Simulation summary

| compound | space group | case | functional | remark | result |
|---|---|---|---|---|---|
| a-Ta2O5 slab with 4.7 surface OH per nm² | - | MoO2Cl2 adsorbed on a full inhibitor layer of (dimethylamino)trimethylsilane (bound by SiMe3(NMe2) + H* → SiC3H9* + C2H7N; 3.9 per nm²), in-plane cell area 1.27 nm² | rev-vdW-DF2//r²SCAN+rVV10 | not checked against measurements; one patch of a glass that a learned potential made; the slab has a lower form | adsorption energy for molecular (undissociated) adsorption, negative if favorable -0.35 eV |
| the reactant complex of the gas-phase protolysis MoO2Cl2 + CH3CH(CH3)OH → MoO2(CH3CH(CH3)O)Cl + HCl | - | singlet | ωB97X-D3(BJ) | - | molar entropy at 298 K and 1 bar referenced to the isolated reactants -175.4 J/(mol K); sum of Hirshfeld charges on the atoms of the first reactant -0.21 e |
| Mo | Im-3m | free-standing (100) nanofilm (thickness 0.63 nm), slab of 4 atomic layers, ordered F adlayer (10.1 atoms/nm²) on the top surface, 300 K, transport along [011] | RPBE on rescaled r²SCAN geometries | not checked against measurements | ballistic conductance normalised to width 6.22 G₀/nm; conductance per unit cross-section in the ballistic limit 0.760 ×10¹⁵ S/m²; ballistic conductance per unit area relative to bulk 0.650; ratio of electrical conductivity to that of the bulk for a common constant relaxation time 0.385 |
| InGaZnO4 in a low-density amorphous state at 4.75 g/cm³ | - | O atom (bonded to 1 Ga and 3 Zn; 2.98 Å from the defect) at an O vacancy (charge 0; the missing O was bonded to 1 In, 1 Ga and 1 Zn; nearest metals In at 1.5 Å, Zn at 1.7 Å, Ga at 2.7 Å, Zn at 2.9 Å and Zn at 3.5 Å) | DFT (r2SCAN) | not checked against measurements; a learned potential made the glass; includes a lasting rearrangement of the glass; with the core hole its sign may differ | initial-state ΔBE(O 1s) vs. the O mean in the defect-free film -0.21 eV; initial-state ΔBE(O 1s) vs. the same atom without the defect -0.08 eV |
| alpha-quartz SiO2 | P3221 | oxygen self-interstitial paired with an oxygen self-interstitial (O(i)–O(i)), charge -1, spin 1/2, about C1 symmetry, nucleus: Si with 4 O at 1.59 to 1.63 Å, 3.21 Å from the atom with the most spin | DD-PBE0 on HSE06 geometries | the isotropic part lacks core polarization | ²⁹Si a_iso -0.06 MHz; anisotropic part b of the silicon-29 hyperfine interaction (where A∥ = a + 2b) -0.54 MHz |
| AlF adsorbed on Al/Rh-terminated RhAl(110) | - | - | detailed balance with unit sticking on r²SCAN+rVV10//rev-vdW-DF2 | the same calculation in rev-vdW-DF2 missed its lab check on binding energies | log₁₀ of the desorption rate coefficient in s⁻¹ at 200 °C -19.9; log₁₀ of the desorption rate coefficient in s⁻¹ at 300 °C -13.8; log₁₀ of the desorption rate coefficient in s⁻¹ at 400 °C -9.4 |
| bare (100) face of TiN | - | HfCl4 adsorbed on a full inhibitor layer of butanal (bound by butanal → C4H7O* + ½ H2; 5.6 per nm²), in-plane cell area 1.78 nm² | rev-vdW-DF2//r²SCAN+rVV10 | not checked against measurements; its electronic state is in doubt | adsorption energy for molecular (undissociated) adsorption, negative if favorable -0.36 eV |
| reaction Si(CH3)2(N(C(CH3)(NCH3))(CH3))* → Me-amd* + Si(CH3)2* on Ru(0001) | - | Me-amd: N,N'-dimethylacetamidinate | harmonic transition-state theory on r²SCAN+rVV10//rev-vdW-DF2 | the same calculation in rev-vdW-DF2 missed its lab check on barriers | log₁₀ of the forward rate constant kf (s⁻¹) at 200 °C 9.8; log₁₀ of the forward rate constant kf (s⁻¹) at 300 °C 10.6; log₁₀ of the forward rate constant kf (s⁻¹) at 400 °C 11.1; log10 of the reverse rate constant in s⁻¹ at 300 °C, per site at unit coverages 6.1 |
| Ni3Si | Pm-3m | fluorine at an interstitial site (F(i)), P_F2 = 1 bar, solid solution only, compounds not considered | PBEsol on rescaled r²SCAN geometries | not checked against measurements | log₁₀ ceq (dissolved F atoms per host atom, T = 100 °C) -31.3; log₁₀ ceq (dissolved F atoms per host atom, T = 400 °C) -19.3; log₁₀ ceq (dissolved F atoms per host atom, T = 800 °C) -13.6 |
| gaseous IrO2I2 | - | name: diiododioxoiridium | PBE0-D3(BJ)//ωB97X-D3(BJ) | not checked against measurements | first adiabatic ionization energy (cation relaxes to a rearranged structure) 8.81 eV; adiabatic EA 3.86 eV |
| gas-phase DEA reaction H3PO4 + e⁻ → HOPO2OH⁻ + H | - | parent molecule: phosphoric acid | r²SCAN-D4//ωB97X-D3(BJ) | not checked against measurements | minimum energy thermochemically required for the reaction at 0 K 0.60 eV |
| gaseous InH2Cl | - | name: chlorodihydridoindium | binary-encounter-Bethe (BEB) theory on Hartree-Fock orbitals with an ωB97M-V threshold | not checked against measurements | total electron-impact ionization cross section at 12 eV 0.173 Å²; total electron-impact ionization cross section at 15 eV 1.37 Å²; total electron-impact ionization cross section at 20 eV 3.38 Å²; total electron-impact ionization cross section at 30 eV 5.74 Å²; total electron-impact ionization cross section at 50 eV 7.67 Å²; total electron-impact ionization cross section at 70 eV 8.01 Å² |
| an isolated pair of neutral Ni and Re atoms | - | lowest electronic state found, head-on collision, by centre-of-mass energy | scalar-relativistic r²SCAN | not checked against measurements; lacks spin-orbit coupling, which matters here | closest-approach distance at 1 eV 1.705 Å; closest-approach distance at 3 eV 1.632 Å; closest-approach distance at 10 eV 1.483 Å; closest-approach distance at 30 eV 1.293 Å; closest-approach distance at 100 eV 1.063 Å |
| gaseous ScCl2(NCO) | - | name: dichloro(isocyanato)scandium | binary-encounter-Bethe (BEB) theory on Hartree-Fock orbitals with an ωB97M-V threshold | not checked against measurements; Hartree-Fock's electronic state may differ from DFT's | total electron-impact ionization cross section at 12 eV 0.0757 Å²; total electron-impact ionization cross section at 15 eV 1.29 Å²; total electron-impact ionization cross section at 20 eV 4.21 Å²; total electron-impact ionization cross section at 30 eV 8.38 Å²; total electron-impact ionization cross section at 50 eV 11.9 Å²; total electron-impact ionization cross section at 70 eV 12.9 Å² |
| Ir(111)-(2×2) with 0.25 ML of O in fcc sites | - | C atom (in C10H10Co2O4; bonded to O and 2 Co, and to Ir of the surface) of reacted dicobalt hexacarbonyl tert-butylacetylene (split into C10H10Co2O4 (on Ir), CO (on Ir and O) and CO2 (with O from the slab, with no bond to the surface)), θ = 0.98 nm⁻² | r²SCAN on r²SCAN+rVV10 geometries | other products may be lower | Bader charge on C in the ground state 0.74 e; C Bader charge (core-hole state, incl. hole charge) 0.04 e; adsorbate's uptake of Bader electrons in response to core ionisation (overstates the charge transfer) 1.03 |
| loss of one H atom from adsorbed RhH(PF3) to the Rh(111) surface, leaving Rh(PF3)* and H* | - | - | rev-vdW-DF2 | this method puts whole depositions too far uphill; a ligand is bound by another atom than usual | ΔE of reaction with adsorbates at infinite separation 0.19 eV |